r2SCAN+rVV10 run on wurtzite-type Al₀.₇₅Sc₀.₂₅N containing Hf at 6.25% of cation sites and charge-balancing cation vacancies at 2.08% of cation sites, (0001) film, -2% biaxial strain, Al₃₂Sc₁₂Hf₃N₄₈ SQS cell, homogeneous polarization switching via the h-BN-like structure (remark: this method missed its lab check; real films switch at far lower fields) finished: intrinsic coercive field from the path's steepest slope (forward) = 28.0 MV/cm, intrinsic coercive field from the path's steepest slope (backward) = 27.6 MV/cm
r2SCAN meta-GGA run on Hf₀.₇₅Zr₀.₂₅O₂:Si (Pca2₁, Si on 6.25% of cation sites), stress-free, one Hf₂₃Zr₇Si₂O₆₄ SQS, homogeneous ferroelectric reversal, oxygen shifting across the cation planes via the Pbcm phase (remark: the same calculation in r2SCAN+rVV10 missed its lab check; real films switch at far lower fields) finished: intrinsic coercive field from the path's steepest slope (forward) = 20.0 MV/cm, intrinsic coercive field from the path's steepest slope (backward) = 20.2 MV/cm
r2SCAN meta-GGA run on wurtzite AlN with Fe on 4.17% of the cation sites, stress-free, one quasi-random Al46Fe2N48 cell, uniform polarization reversal through the layered hexagonal structure (remark: the same calculation in r2SCAN+rVV10 missed its lab check; real films switch at far lower fields) finished: intrinsic coercive field from the path's steepest slope (forward) = 32.0 MV/cm, intrinsic coercive field from the path's steepest slope (backward) = 32.0 MV/cm
r2SCAN meta-GGA run on polar Pca2₁ phase of HfO₂ with 6.25 cat.% Sc and compensating vacancies on 1.56% of O sites, (111)-oriented film at +1% epitaxial strain, biaxial, one Hf₃₀Sc₂O₆₃ special quasirandom structure, uniform switching through the Pbcm phase, oxygen ions passing through the cation planes (remark: the same calculation in r2SCAN+rVV10 missed its lab check; real films switch at far lower fields) finished: intrinsic coercive field from the path's steepest slope (forward) = 19.6 MV/cm, intrinsic coercive field from the path's steepest slope (backward) = 19.3 MV/cm
r2SCAN meta-GGA run on polar orthorhombic (Pca21) ZrO₂, (011) thin film, -3% biaxial misfit strain, collective polarization reversal with the roles of the polar and spacer layers interchanged (remark: the same calculation in r2SCAN+rVV10 missed its lab check; real films switch at far lower fields) finished: intrinsic coercive field from the path's steepest slope (forward) = 8.3 MV/cm, intrinsic coercive field from the path's steepest slope (backward) = 8.3 MV/cm
DFT-LDA run on polar Pca2₁ ZrO₂ with cation-site fractions of 9.38% Y and 9.38% V, stress-free, one Zr₂₆Y₃V₃O₆₄ SQS, homogeneous ferroelectric reversal, oxygen shifting across the cation planes via the Pbcm phase (remark: the same calculation in r2SCAN+rVV10 missed its lab check; the polar phase is strongly distorted; real films switch at far lower fields) finished: intrinsic coercive field from the path's steepest slope (forward) = 10.2 MV/cm, intrinsic coercive field from the path's steepest slope (backward) = 7.9 MV/cm
r2SCAN+rVV10 run on wurtzite-type ZnO containing Ga at 8.33% of cation sites and charge-balancing cation vacancies at 4.17% of cation sites, fully relaxed, one Zn₄₂Ga₄O₄₈ SQS, uniform switching through the layered hexagonal (P6_3/mmc) structure (remark: this method missed its lab check; real films switch at far lower fields) finished: intrinsic coercive field from the path's steepest slope (forward) = 15.2 MV/cm, intrinsic coercive field from the path's steepest slope (backward) = 14.0 MV/cm
DFT (PBEsol) run on polar orthorhombic (Pca21) ZrO2 with Ce on 6.25% of the cation sites, (111) film at +1% biaxial strain, one quasi-random Zr30Ce2O64 cell, uniform polarization reversal with oxygen crossing the cation planes, through Pbcm (remark: the same calculation in r2SCAN+rVV10 missed its lab check; real films switch at far lower fields) finished: intrinsic coercive field from the path's steepest slope (forward) = 14.4 MV/cm, intrinsic coercive field from the path's steepest slope (backward) = 14.5 MV/cm
DFT-LDA run on polar Pca2₁ phase of HfO₂ with 6.25 cat.% Y and compensating vacancies on 1.56% of O sites, (111)-oriented film at +3% epitaxial strain, biaxial, one Hf₃₀Y₂O₆₃ special quasirandom structure, uniform switching through the t-phase (remark: the same calculation in r2SCAN+rVV10 missed its lab check; the tetragonal structure is no minimum here, so the path may pass by others; real films switch at far lower fields) finished: intrinsic coercive field from the path's steepest slope (forward) = 14.0 MV/cm, intrinsic coercive field from the path's steepest slope (backward) = 5.9 MV/cm
DFT (PBEsol) run on polar Pca2₁ phase of HfO₂ with 6.25 cat.% Er and compensating vacancies on 1.56% of O sites, (111)-oriented film at -2% epitaxial strain, biaxial, one Hf₃₀Er₂O₆₃ special quasirandom structure, uniform switching through the t-phase (remark: the same calculation in r2SCAN+rVV10 missed its lab check; real films switch at far lower fields) finished: intrinsic coercive field from the path's steepest slope (forward) = 11.9 MV/cm, intrinsic coercive field from the path's steepest slope (backward) = 10.7 MV/cm
r2SCAN meta-GGA run on polar Pca2₁ phase of ZrO₂ with 12.5 cat.% Gd and F on 6.25% of anion sites, zero stress, single Zr₂₈Gd₄O₆₀F₄ SQS cell, homogeneous polarization switching with polar and spacer layers interchanged (remark: the same calculation in r2SCAN+rVV10 missed its lab check; real films switch at far lower fields) finished: intrinsic coercive field from the path's steepest slope (forward) = 10.2 MV/cm, intrinsic coercive field from the path's steepest slope (backward) = 4.2 MV/cm
r2SCAN meta-GGA run on polar orthorhombic (Pca21) Hf0.5Zr0.5O2 with Sr on 3.12% of the cation sites and compensating vacancies on 1.56% of the O sites, (001) film at -2% biaxial strain, one quasi-random Zr16Hf15SrO63 cell, uniform polarization reversal with the polar and spacer layers swapping roles (remark: the same calculation in r2SCAN+rVV10 missed its lab check; real films switch at far lower fields) finished: intrinsic coercive field from the path's steepest slope (forward) = 11.9 MV/cm, intrinsic coercive field from the path's steepest slope (backward) = 10.5 MV/cm
DFT (PBEsol) run on polar Pca2₁ phase of HfO₂ with 6.25 cat.% Li and compensating vacancies on 4.69% of O sites, stress-free, single Hf₃₀Li₂O₆₁ special quasirandom structure, collective polarization reversal through the nonpolar tetragonal intermediate (remark: the same calculation in r2SCAN+rVV10 missed its lab check; the tetragonal structure is distorted; real films switch at far lower fields) finished: intrinsic coercive field from the path's steepest slope (forward) = 9.0 MV/cm, intrinsic coercive field from the path's steepest slope (backward) = 11.3 MV/cm
r2SCAN meta-GGA run on wurtzite GaN with Li on 2.08% of the cation sites and Si on 4.17% of the cation sites, stress-free, one quasi-random Ga45Si2LiN48 cell, uniform polarization reversal through the layered hexagonal structure (remark: the same calculation in r2SCAN+rVV10 missed its lab check; real films switch at far lower fields) finished: intrinsic coercive field from the path's steepest slope (forward) = 39.5 MV/cm, intrinsic coercive field from the path's steepest slope (backward) = 39.7 MV/cm
r2SCAN meta-GGA run on polar Pca2₁ phase of HfO₂ with 12.5 cat.% Gd and compensating vacancies on 3.12% of O sites, (001)-oriented film at 0% epitaxial strain, biaxial, one Hf₂₈Gd₄O₆₂ special quasirandom structure, uniform switching through the Pbcm phase, oxygen ions passing through the cation planes (remark: the same calculation in r2SCAN+rVV10 missed its lab check; real films switch at far lower fields) finished: intrinsic coercive field from the path's steepest slope (forward) = 21.3 MV/cm, intrinsic coercive field from the path's steepest slope (backward) = 31.8 MV/cm